PET-MAD-S 1.6 (machine-learned potential) predicts that Hf3Zr2N5 (C2/m) has a bulk modulus of 219 GPa.

r2SCAN gives the (001) surface of Pd4S (P-421c) (8.3 Å film) a mean distance to the nearest neighbour of 2.292 Å, a distance between the film's outermost nuclei of 7.109 Å and a shortest distance between two atoms of 2.259 Å.